- Sr₂AlGe (#38): r²SCAN volume 31 A^3/atom
- RhPt2Zn5 (I4/mmm): r²SCAN C_abs/V of a small sphere in water (400–700 nm) 21 μm²/μm³, C_abs/V of a small sphere in water (700–1350 nm) 5.1 μm²/μm³